- ZrGeO4 in I-4m2, +1.5% biaxial strain in the (110) plane: PBEsol theoretical smallest direct gap 3.141 eV
- Bi3Sb3SeS2Te6, freestanding sheet, -0.8% biaxial strain in its plane: HSE06@PBE theoretical smallest direct gap 1.385 eV
- ScAl5N6 in C2/m, +2% uniaxial strain along [010], other dimensions held: HSE06 theoretical smallest direct gap 4.424 eV
- GeSi3O8 in Immm, +4.5% shear strain between [010] and [001]: PBEsol theoretical smallest direct gap 3.403 eV